Simulation summary

| Formula | Case | Theory | Remark | Result |
|---|---|---|---|---|
| M-phase (P21/c) ZrO2 (-101) film with 6 layers of metal ions and vacuum on both sides | bare | PBEsol on r2SCAN+rVV10 geometries | not checked against measurements | γ_surf (mean of both faces) 1.3 J m⁻²; excess energy over the monoclinic bulk crystal (space group P21/c) 474.8 meV per cation; absolute vacuum-level difference between the two surfaces 0.00 eV |
| a free-standing (110) film of 6 cation layers cut from tetragonal (P42/nmc) HfO2 | indexed on a 3.6 × 3.6 × 5.2 Å cell, with 3 H2O taken up on each face per 26 Å² cell | LDA on r2SCAN+rVV10 geometries | the same calculation in r2SCAN+rVV10 missed its lab check | γ_surf (mean of both faces, relative to the crystal and free H2O at 0 K) -1.2 J m⁻² |
| substrate-free Hf0.5Zr0.5O2 film with a thickness of 6 cation layers, cut parallel to the (001) plane of the polar Pca21 crystal | polar axis c, Hf and Zr in alternate planes, with 4 H2O taken up on each face and 1 × (H⁺ taken off on the positive face and H⁺ added on the negative face) per 26 Å² cell | one-shot HSE06 on r2SCAN+rVV10 orbitals and geometries | not checked against measurements | γ_surf (mean of both faces, relative to the crystal and free H2O at 0 K) -0.7 J m⁻²; relative energy ΔE taking the bulk m-phase (P21/c) and isolated H2O at 0 K as zero -130.7 meV per cation; bulk energy of the parent phase with respect to monoclinic P21/c bulk 66.7 meV per cation |
| a free-standing (0001) film of 6 cation layers cut from layered hexagonal (P63/mmc) GaN | indexed on a 3.3 × 3.3 × 4.7 Å cell, bare | r2SCAN on r2SCAN+rVV10 geometries | not checked against measurements | γ_surf (mean of both faces) 0.4 J m⁻²; relative energy (bulk P63mc wurtzite taken as zero) 579.3 meV per cation; energy of the crystal that it was cut from relative to the bulk wurtzite (P63mc) phase 498.2 meV per cation; absolute vacuum-level difference between the two surfaces 0.01 eV |
| 8-cation-layer unsupported (100) slab of anatase TiO2 (space group I41/amd) | 2×1 cell, with 4 HCl taken up on each face per 72 Å² cell | one-shot HSE06 on r2SCAN+rVV10 orbitals and geometries | not checked against measurements | γ_surf (mean of both faces, relative to the crystal and free HCl at 0 K) -0.2 J m⁻²; total-energy change on adsorption per HCl added to the pristine slab (negative if stabilizing) -0.968 eV |